According to r2SCAN, a (210) slab of NbCuGe in Pnma, #62 has a specific surface energy of 1.68 J/m^2.

According to r2SCAN, the (001) surface of Li2MgGeTe4 in I-42m has a specific surface energy of 0.33 J/m^2.